Computed values

crystal & case & method & remark & CBM depth below vacuum [eV] \\
\hline
Hf₂SnS₃Se₃ & freestanding sheet & DFT (PBE) & doubtful & 5.46 \\
Ga₃N₃H₂ & freestanding sheet & DFT (PBE) & doubtful & 1.16 \\
InSb3Se4Te2 & sheet & HSE06@PBE & doubtful & 4.61 \\
antimony oxysulfide (Sb₂OS₂) & freestanding sheet & PBEsol+D3 & - & 3.52 \\
WMoSe₄ & freestanding sheet & DFT (PBE) & - & 3.76 \\
hafnium disulfide (HfS₂) & freestanding sheet & DFT-LDA & - & 5.41 \\
tin dioxide (SnO₂) & freestanding sheet & HSE03 & - & 5.57 \\
molybdenum disulfide (MoS₂) & freestanding sheet, +0.8% biaxial strain in its plane & HSE06@PBE & - & 3.86 \\
Pb2SSe & sheet & DFT-LDA & doubtful & 3.43 \\
germanium selenide (GeSe) & freestanding sheet & DFT-LDA & - & 3.59 \\
SnGeSe₄ & freestanding sheet, +2.4% biaxial strain in its plane & DFT (PBEsol) & - & 5.63 \\
In₂SbCl & freestanding sheet & r2SCAN meta-GGA & doubtful & 3.96 \\
Bi₂Se₂Te & freestanding sheet, +1.6% biaxial strain in its plane & DFT-LDA & - & 5.20 \\
Bi4S3Se3 & sheet & PBEsol+D3 & - & 5.49 \\
HfZrSe4 & sheet, +3% biaxial strain in its plane & DFT-LDA & - & 5.28 \\
WSeTe & freestanding sheet, +0.5% biaxial strain in its plane & DFT (PBEsol) & doubtful & 3.91 \\